Calculations on Mg5Se3S2 (space group I4/mmm) with r2SCAN+rVV10 yield a total magnetic moment per atom of 0.00 μ_B/atom.
With DFT (r2SCAN), we obtain for InTiO (space group Cmc21) a total magnetic moment per atom of 0.00 μ_B/atom.
Calculations on monoclinic Zn4TiO5 (space group Pm, no. 6) with r2SCAN+U yield a total magnetic moment per atom of 0.00 μ_B/atom.
Calculations on rhombohedral HgSbSe (space group R-3m, no. 166) with r2SCAN+D4 yield a total magnetic moment per atom of 0.00 μ_B/atom.
With r2SCAN+rVV10, we obtain for tetragonal Cd2Zn5Fe2S10 (space group P-4, no. 81) a total magnetic moment per atom of 0.00 μ_B/atom.
Calculations on monoclinic CoTa2S6 (space group P2_1/m, no. 11) with r2SCAN+rVV10 yield a total magnetic moment per atom of 0.00 μ_B/atom.
Calculations on rhombohedral Pt3P7 (space group R-3, no. 148) with r2SCAN+rVV10 yield a total magnetic moment per atom of 0.00 μ_B/atom.
With DFT (r2SCAN), we obtain for Ra2BaWO6 (space group Fm-3m) a total magnetic moment per atom of 0.00 μ_B/atom.
Calculations on FeCoP (space group P-62m) with OFR2 yield a total magnetic moment per atom of 0.70 μ_B/atom.
With DFT (r2SCAN), we obtain for Ca3SbP (space group R3c) a total magnetic moment per atom of 0.00 μ_B/atom.
Calculations on CuAuSe (space group Cmcm) with r2SCAN+rVV10 yield a total magnetic moment per atom of 0.00 μ_B/atom.
With r2SCAN+U, we obtain for rhombohedral ZrTiO3 (space group R-3m, no. 166) (remark: the magnetic order is undecided) a total magnetic moment per atom of 0.00 μ_B/atom.
Calculations on monoclinic Ti2VMoTe5 (space group C2/m, no. 12) with r2SCAN+rVV10 yield a total magnetic moment per atom of 0.00 μ_B/atom.
With r2SCAN+rVV10, we obtain for PtHfTeSe6 (space group P-3m1) a total magnetic moment per atom of 0.00 μ_B/atom.
Calculations on hexagonal Zn2TiO3 (space group P-6m2, no. 187) with r2SCAN+U yield a total magnetic moment per atom of 0.00 μ_B/atom.
Calculations on monoclinic PbZr3O2 (space group Pc, no. 7) with r2SCAN+rVV10 (remark: the magnetic order is undecided) yield a total magnetic moment per atom of 0.03 μ_B/atom.